First-principles data

We ran r²SCAN+rVV10//rev-vdW-DF2 on CH2C(O)CHC(CH2)O(ads) → CH2C(O)CHC(CH)O(ads) + H(ads) on the Pt(111) surface (remark: the same calculation in rev-vdW-DF2 missed its lab check) and found that its activation barrier from the adsorbed reactant is 0.95 eV.
We ran RPBE//rev-vdW-DF2 on the reaction CHCHCHCCH* → CHCHCHC* + CH* on Ni/Si-terminated NiSi(010) (axes b < a < c) (remark: the surface itself rearranges) and found that its activation barrier from the adsorbed reactant is 1.47 eV.
When the surface dissociation step CH3N(CH)CH2* + * → CH3N(CH)CH* + H* on Al/Rh-terminated RhAl(110) is calculated with r²SCAN+rVV10//rev-vdW-DF2 (remark: the same calculation in rev-vdW-DF2 missed its lab check), the activation barrier from the adsorbed reactant is 0.75 eV.
We ran r²SCAN+rVV10//rev-vdW-DF2 on the bond-breaking step MoOCl4* → MoOCl3* + Cl* on zinc-precovered molybdenum (110), 14.3 Zn nm⁻² (slab cell with a surface area of 1.12 nm²) (remark: the same calculation in rev-vdW-DF2 missed its lab check on clean surfaces' barriers; DFT didn't follow the whole path) and found that its activation barrier from the adsorbed reactant is 0.36 eV and its energy of the transition state relative to the gas-phase reactant is -2.82 eV.